First-principles data

Calculations on the (001) surface of NbV3C2 in Imma with DFT (r2SCAN) yield an electron work function of 3.4 eV. Calculations on IrNiZr in P63/mmc, #194 with DFT (r2SCAN) yield a density ρ of 12.66 g/cc, a formation energy with respect to competing phases of -11 meV/atom, a cohesive energy Ec of 6.53 eV per atom and a density of states at the Fermi level of 0.53 per eV per atom. With DFT (r2SCAN), we obtain for Hf2Mn3Ni in R-3m, #166 a bulk modulus of 113 GPa. Calculations on the B4LaRu4 (130) surface in P42/n, #86 with DFT (r2SCAN) (remark: on (130), O next to La, H to La and Ru) yield an Ea(H2O* dissociation, r2SCAN) of 0.12 eV and a r²SCAN transition state energy for dissociative chemisorption of H2O of -0.94 eV. Calculations on a Br-for-S substitution (BrS) in BeCd3S4 in I-42m, #121 with the study of a defect (r²SCAN, against HSE06's band edges) yield a formation energy of the defect with the Fermi level at mid-gap, under growth conditions that favour it of 0.00 eV. With DFT (r2SCAN), we obtain for Ag4Lu in I4/m, #87 an E_form of -0.2 eV per atom. Calculations on BaSrBiInO6 in F-43m with DFT (r2SCAN) yield an E_form of -2.1 eV per atom. With r²SCAN, against HSE06's band edges, we obtain for a Cu-for-Ca substitution (CuCa) in CaO3 in Aea2, #41 a defect donor level below the conduction band edge of 4.26 eV, a defect acceptor level above the valence band edge of 2.03 eV and a depth of the deepest CTL from the closest band edge of 2.17 eV. With an optimally tuned hybrid, we obtain for Li2NaPS4 in I-42m, #121 a computed band gap of 4.6 eV. Calculations on the AsCdPSi (102) surface in I212121, #24 with DFT (r2SCAN) yield a surface energy σ of 0.7 J/m2. Calculations on antiperovskite NNd3Sn with DFT (r2SCAN) (remark: 4f moments left out) yield a net spin moment of 0.0 Bohr magnetons per atom. With r²SCANh, we obtain for Bi7O28Si8Y in C2, #5 an E_form of -2.4 eV per atom. With DFT (r2SCAN), we obtain for Ga3Ni4Si in R3, #146 a density ρ of 8.22 g/cc, a formation energy with respect to competing phases of 36 meV/atom, a cohesive energy Ec of 4.40 eV per atom and a density of states at the Fermi level of 0.24 per eV per atom. Calculations on CuPt2Sn in P4/mmm, #123 with DFT (r2SCAN) yield a G-modulus of 62 GPa and a Young modulus of 168 GPa. With HSE06 with spin-orbit coupling where it matters, over all directions, we obtain for AlGa7O12 in P-1, #2 an average electron effective mass of 0.30 mₑ. Calculations on the OsTa2V3 (11-26) surface in R-3m, #166 with DFT (r2SCAN) yield a surface energy σ of 3.4 J/m2.